DFT results

formula	space group	method	remark	result
LiNO3	P4_332	r²SCAN+rVV10	-	rigidity modulus 3 GPa; elastic modulus 7 GPa
(11-20)-oriented Co2NiSb3 surface	P6_3/mcm	r2SCAN	on (11−20), with the saddle 0.22 eV below the gas	energy barrier for dissociating gaseous H2S on the surface (r²SCAN) 0.00 eV